Simulation summary

r2SCAN+rVV10 predicts that CrTeBr (space group P3m1) (remark: the magnetic order is undecided) has a site magnetic moment (max.) of 3.16 μB, a saturation magnetization of 0.44 T and a FM stabilisation energy against the most favourable competing order of 1 meV per magnetic atom.
r2SCAN predicts that CuMn2SbO6 (space group R3, no. 146) has an average volume per atom of 11.1 A^3/atom.
r2SCAN gives Tl2HgF6 (space group P4/nmm) an average volume per atom of 19.6 A^3/atom.
r2SCAN predicts that FeCoAl (space group P-3m1, no. 164) has a magnetic moment of 0.97 Bohr magnetons per atom.
HSE06 gives Cs2BiNpO6 (space group Fm-3m, no. 225) a calculated bandgap energy of 2.55 eV.
r2SCAN linear response, Monte Carlo predicts that Fe2GeSe5 (space group C2, no. 5) (transition: Néel) has a linear-response Néel temperature T_N of 626 K.
r2SCAN gives NaRh2AsO6 (space group C2/m, no. 12) a ΔE_f of -1.27 eV/atom.
r2SCAN gives MgSnN2 (magnesium tin nitride) (space group I4_1/amd, no. 141) a magnetic moment of 0.00 Bohr magnetons per atom.
PBE gives Nd2O2Se (neodymium oxyselenide) (space group P-3m1, no. 164) a theoretical density of 6.70 g/cc and an energy relative to competing phases of -102 meV atom⁻¹.
Measurements on Cu6Fe2SnS8 (P-4m2) find a density of 4.65 g/cm³ (mawsonite, X-ray density, X-ray diffraction). PBE gives mawsonite Cu6Fe2SnS8 a theoretical density of 4.67 g/cc, an energy relative to competing phases of -6 meV atom⁻¹ and an E_coh of 3.80 eV/atom.
r2SCAN+U gives CrSbO4 (chromium antimonate) (space group I4_1md, no. 109) a maximum altermagnetic spin splitting of 0.40 eV, an average AM spin splitting of 0.073 eV and a stabilization energy of the best altermagnetic state over the best non-altermagnetic state of 4.0 meV per magnetic atom.
PBE gives Cs2MgGeSe4 (space group C2, no. 5) a ΔE_f of -1.01 eV/atom.
r2SCAN gives NaCuF4 (space group P21/c) a ΔE_f of -2.15 eV/atom.
r2SCAN+U predicts that Ni2TiO4 (space group Cmmm) has a site magnetic moment (max.) of 1.67 μB, a saturation magnetization of 0.00 T and a FM stabilisation energy against the most favourable competing order of -92.2 meV per magnetic atom.
r2SCAN gives Gd2Co3Ru3B4 (space group P6/mmm, no. 191) a site magnetic moment (max.) of 7.05 μB, a saturation magnetization of 1.10 T, a magnitude of the spin polarization at the Fermi level of 44 % and a FM stabilisation energy against the most favourable competing order of 22 meV per magnetic atom.
r2SCAN+rVV10 predicts that Ag5SbS4Cl2 (space group Amm2) has a theoretical density of 5.29 g/cc, an energy relative to competing phases of 22 meV atom⁻¹ and an E_coh of 3.13 eV/atom.